First-principles data

We ran vdW-DF-cx on anatase HfO2 (at 9 GPa) (remark: doubtful: it includes the strain energy of another functional's geometry) and found that its enthalpy difference with respect to the cubic fluorite structure is 203.2 meV atom⁻¹.